DFT results

r2SCAN+D3(BJ)+SOC gives Pd substituting for Au (8-fold site) in Zr4NbAu3 (space group P4/mmm) (1 in 12) (remark: doubtful: it includes the strain energy of another functional's geometry) a substitution energy of 0.0 eV.
BEEF-vdW predicts that Hf4TiZn5(101) surface (space group P4/mmm) (6.3 Å thick film) (remark: doubtful: it includes the strain energy of another functional's geometry) has a surface energy of 1.9 J/m2.
HSE06 hybrid DFT predicts that LaScO4 (space group Cm) has a median energy of the optical transitions of 9.972 eV.
HSE06+D3(BJ) gives a two-dimensional (2D) nanosheet of YBr3 (space group R-3) (number of layers: 2) a calculated smallest direct gap of 5.299 eV and a hole mass (harmonic mean over directions) of 3.766 m_e.